{"compound": "Ni5Ga4Al", "space_group": "P4/mmm", "method": "PBEsol", "C33 [GPa]": 208.6, "C44 [GPa]": 101.9, "VRH Poisson's ratio": 0.360}
{"compound": "CaMg₅Se₆", "space_group": "C2/m, monoclinic", "method": "r²SCAN", "harmonic mean of the directional hole effective masses [m_e]": 0.415}
{"compound": "MnGeTe₃", "space_group": "R3̄, rhombohedral", "system": "nanosheet, 2 layers", "method": "LDA", "density of states within about 0.2 eV of the Fermi energy [states/eV per atom]": 0.605, "spin polarisation in the vicinity of the Fermi level [%]": 46.60, "maximum site-projected spin moment [μB]": 3.576}
{"compound": "CsLiPbSe₂", "system": "(001) slab, about 10 Å thick (on the ordered crystal's own axes), with Rb for the outermost Cs", "method": "HSE12", "IP [eV]": 4.41}